a free-standing (110) slab of nonpolar orthorhombic (Pbcn) Hf<sub>0.5</sub>Zr<sub>0.5</sub>O<sub>2</sub> with 2 cation layers (indices based on a 5.0 × 5.7 × 5.2 Å unit cell, layered Hf/Zr ordering, bare surfaces) was studied in r²SCAN+rVV10 (remark: not checked against measurements; the film left that phase as it relaxed, and what it became depends on the search), where its avg. bond length (cation layer no. 1 from the surface, top/bottom avg.) equals 2.081 Å.
the 5-cation-layer unsupported (011) slab of polar Pmn2_1 HfO<sub>2</sub> (indexed on a 3.4 × 5.1 × 3.8 Å cell, with 1 × (OH⁻ added on the positive face and H⁺ added on the negative face) per 43 Å² cell, faces named by its polarization as cut) was studied in r²SCAN+rVV10 (remark: not checked against measurements; the film left that phase as it relaxed, and what it became depends on the search), where its mean metal–ligand bond distance ⟨d⟩ in metal layer 1 numbered from the positive polar face equals 2.112 Å, its mean metal–ligand bond distance ⟨d⟩ in metal layer 2 numbered from the positive polar face equals 2.136 Å, its mean metal–ligand bond distance ⟨d⟩ in metal layer 3 numbered from the positive polar face equals 2.124 Å, its mean metal–ligand bond distance ⟨d⟩ in metal layer 4 numbered from the positive polar face equals 2.121 Å and its mean metal–ligand bond distance ⟨d⟩ in metal layer 5 numbered from the positive polar face equals 2.134 Å.
Within r²SCAN+rVV10, a freestanding (010)-oriented ZrO<sub>2</sub> thin film 6 cation layers thick, cut from the ferroelectric orthorhombic Pca2_1 phase (P ∥ c, 1 HF(ads) per face, 27 Å² cell) (remark: not checked against measurements) is found to have an avg. bond length (cation layer no. 1 from the surface, top/bottom avg.) of 2.099 Å, an avg. bond length (cation layer no. 2 from the surface, top/bottom avg.) of 2.149 Å and an avg. bond length (cation layer no. 3 from the surface, top/bottom avg.) of 2.152 Å.